Calculated properties

GaAl2BP4 (Pmm2), at 1.5 GPa by PBEsol → atomic volume 18 Å³/atom
Ag2CuRu (P4mm) by LDA → atomic volume 14 Å³/atom
Ta4W (R-3m), -1.5% uniaxial strain along [11-20] by EAM (force field) → atomic volume 17 Å³/atom
Be2Cd2ZnHgS6 (Cm) by PBEsol → atomic volume 20 Å³/atom
Ti3AlC2N2 (P3m1) by r²SCAN → atomic volume 11 Å³/atom
Mg2In (Immm) by PET-OMat-S (machine-learned potential) → atomic volume 23 Å³/atom
Sc3PdC (I4/mcm) by r²SCAN → atomic volume 18 Å³/atom
CaMn2As2 (P21/m) by HSE06 (remark: doubtful: it relaxed to a cell whose proportions differ from the given one's by over 8%) → atomic volume 22 Å³/atom